Simulation summary

wurtzite AlN (space group P63mc), B on Al's site next to Ge on Al's site, charge 0, spin 1/2, about C1 symmetry, nucleus: Al with 4 N at 1.85 to 1.90 Å, 3.24 Å from the atom with the most spin by HSE06 (remark: this charge is never the stable one; the isotropic part lacks core polarization) → isotropic ²⁷Al hyperfine coupling a 38.0 MHz, axial ²⁷Al hyperfine coupling b (A∥ = a + 2b) 2.78 MHz
α-Al2O3, vacancy–gallium complex (V_{Al}–Ga_{Al}), charge -2, spin 1/2, about C1 symmetry, nucleus: Al with 6 O at 1.86 to 1.94 Å, 1.89 Å from the atom with the most spin by PBEsol on HSE06 geometries (remark: the isotropic part lacks core polarization) → isotropic ²⁷Al hyperfine coupling a -15.4 MHz, axial ²⁷Al hyperfine coupling b (A∥ = a + 2b) 0.74 MHz